Computed values

Calculations on La$_{3}$RhIn$_{3}$Sn$_{2}$ (No. 189) with r2SCAN yield a density of states within about 0.2 eV of the Fermi level of 0.420 states/eV per atom.
With mBEEF, we obtain for Ru$_{4}$PdSi$_{5}$ (No. 123) a density of states within about 0.2 eV of the Fermi level of 0.179 states/eV per atom.